Calculated properties

HfMoO8TiV in P2 by DFT (PBEsol) (remark: doubtful: the cell and its end members may not have kept one structure) → mixing enthalpy with respect to P2 HfTiV2O8 and P2 HfTiMo2O8 -16.70 meV per atom